DFT results

Crystal; Space group; Method; Remark; Net moment [μB per atom]
intermetallic Sc4CuIn3; Im-3m; PBE; -; 0.0
Br1 Lu1 O4 Y2; R-3m; HSE06; -; 0.0
magnesium mercury molybdenum oxide MgHgMoO4; F-43m; r²SCAN; -; 0.0
Er4 F2 Ir2 Po2 Y3; Imm2; r²SCAN; 4f moments left out; 0.0
silver iridium fluoride AgIrF7; Imma; r²SCAN; -; 0.2
barium protactinium oxide BaPa2O6; P4/mmm; PBEsol; -; 0.0
TmLuPtAu; F-43m; PBE; 4f moments left out; 0.0
intermetallic YCu2Be3; P6/mmm; r²SCAN; -; 0.0